MgC2 (I4/mmm): calculated and measured properties

Lattice constant c
- calculated, PBEsol: 5.624 Å
- calculated, PBE: 5.628 Å
- calculated, r2SCAN: 5.626 Å
- lab: 5.03 Å (CaC2 type)